First-principles data

## α-cristobalite SiO₂ (101) with silanol number α_OH = 4.9 nm⁻² (single silanols), surface O atom (bonded to H and Si, and to Mg of the adsorbate; level with the adsorbate-free surface's top heavy atom) beside the adsorbed product of the step O-Mg(C5H5)* + NH3 → O-Mg(NH2)* + CpH (earlier: MgCp2 binds at O-H and loses Cp as CpH), adsorbed at a surface density of 0.61 × 10¹⁴ per cm²
HSE06 ΔSCF on r²SCAN+rVV10 geometries results
remark: its lab check passed, but had no case like this; the product may have lower forms
binding energy E_b of the oxygen 1s level with respect to the vacuum level of the surface without adsorbates (calibrated to one measured line): 539.88 eV
XPS chemical shift of O 1s from the substrate component: 1.92 eV